DFT results

* Fe6SiC2F6 [P-31m], on the lattice of Ti6SiC2F6: rev-vdW-DF2 theoretical bandgap 0.0 eV
* AgCuHgSiSe4 [I-4, No. 82]: SCAN0 theoretical bandgap 1.6 eV
* GeBiSbTe4, sheet: sX-LDA theoretical bandgap 0.4 eV
* CaCdGa3 intermetallic [I-4m2, No. 119]: HSE06 theoretical bandgap 0.0 eV
* Li3CrO3H3 [R3, No. 146], on the lattice of Li3MoO3H3: r2SCAN theoretical bandgap 2.0 eV
* CaGeAs2O8 [C2/m, No. 12]: HSE06 theoretical bandgap 4.7 eV
* Fe2Co2Ni5Au3 intermetallic [Cm, No. 8]: HSE06 theoretical bandgap 0.0 eV
* ZrFe5B2 [Immm], spins ferromagnetic: HSE06 theoretical bandgap 0.0 eV
* aluminum telluride Al3Te4 [C2/m, No. 12]: r2SCAN theoretical bandgap 0.0 eV
* Sc6CuTeSe [P-62m, No. 189]: HSE06 theoretical bandgap 0.0 eV
* HfSSe [C2/m], at 3 GPa: r2SCAN+D3(BJ) theoretical bandgap 0.7 eV
* strontium calcium magnesium oxide SrCaMg4O6 [C2/m, No. 12], +1.5% biaxial strain in the (001) plane: MS2 theoretical bandgap 3.6 eV